DFT results

According to AFQMC, otavite (cadmium(II) carbonate) (R3̄c, no. 167) (using the r²SCAN-relaxed structure) has a cohesive energy of 4.89 eV per atom. According to optB86b-vdW, VCo3 (P63/mmc) has a net magnetic moment of 0.00 μB/atom.